Calculations on an extra O atom in amorphous Ni60Nb40 (mean over cells, without zero-point energy) with PBEsol on rescaled r²SCAN geometries (remark: not checked against measurements; a most stable site has a host atom moved to another place, and a lower one may have been missed; a learned potential made the glass) yield a solution energy at the most stable site (per atom, from triplet O2 gas) of -3.56 eV.